First-principles data

Compound & Symmetry & Theory & Calculated density [g/cc] & Energy relative to the most stable decomposition products [meV per atom] \\
\hline
rhombohedral MnTeBr$_{6}$ & No. 146 & r²SCAN+U+rVV10 & 4.44 & 9 \\